compound; symmetry; functional; enthalpy of formation [eV/atom]
SmAg4In; F-43m; r2SCAN; -0.27
Pt₂Ti; I4/mmm, tetragonal; r²SCAN+D4; -0.86
Mn₂O₆V; P4₂/mnm, tetragonal; r2SCAN; -2.23
Au₂O₄Pd; Immm, orthorhombic; r²SCAN+rVV10; -0.30
Na₂NbO₆Ru; Fm-3m, cubic; r2SCAN; -2.04
F₆InMo; R-3, rhombohedral; r2SCAN; -2.69
ZrSeS2; Pnma; r2SCAN; -1.37
HfSTm; Pnma, orthorhombic; r2SCAN; -1.22
CrFe₈Ti₇; Pm-3m, cubic; PBEsol; -0.35
HfNi₉Ti₂; R-3m, rhombohedral; r2SCAN; -0.46
Ba₃Fe₂O₉Ti; P6₃mc, hexagonal; r2SCAN; -2.63
FO₃STl; P2₁/m, monoclinic; rev-vdW-DF2; -1.50
Ca₂Te₄Zr; Cmmm, orthorhombic; r2SCAN; -1.51
Ce₆Ni₆P₁₇; I-43m, cubic; r2SCAN; -0.99
Hf₂MoRe₃; P6₃/mmc, hexagonal; PBE; -0.33
IO3; P-1; r²SCAN+D4; -0.13
Au2TaI2F5; P-1; r²SCAN+rVV10; -2.03
SrCd2; P6/mmm; r2SCAN; -0.36
AgIrPb; Pnma, orthorhombic; r2SCAN; 0.37
AsGaSe; P2₁3, cubic; PBE; -0.21
triclinic bismuth nickelate; -; r²SCAN+U; -1.19
NbSeSi; P4/nmm, tetragonal; r²SCAN+rVV10; -0.77
BaTl3InPo3; Fmm2; r²SCAN+rVV10; -0.61
CaHf₂O₅; Cmcm, orthorhombic; PBE; -3.37
CuScSn; P6₃mc, hexagonal; PBE; -0.54
CsORb; R-3m, rhombohedral; vdW-DF3-opt2; -1.13
silicon dicarbodiimide; P-4n2, tetragonal; r2SCAN; -0.22
Ac2O2Se; P-3m1; r2SCAN; -3.36
MgNa₂Se₄Sn; P2/m, monoclinic; r²SCAN+rVV10; -1.08
Al₂Cs₂O₉P₂; P-1, triclinic; r2SCAN; -2.79
KNaPd; Pnma; r2SCAN; 0.05
La₂O₁₀Ti₃Tl₂; C2/m, monoclinic; r2SCAN; -3.08